First-principles data

monoclinic ordered SnS1.5Se0.5 (space group No. 8), chemically ordered, P3m1 by LDA+SOC (remark: doubtful: it includes the strain energy of another functional's geometry) → total-energy difference E − E(ordered P2/m) 3.060 meV atom⁻¹
orthorhombic ordered HfTa0.5Nb0.5C2 (space group No. 74), Imma atomic arrangement with 62% mixed pairs by revPBE (remark: doubtful: it includes the strain energy of another functional's geometry) → total-energy difference E − E(ordered P2/m) 12.99 meV atom⁻¹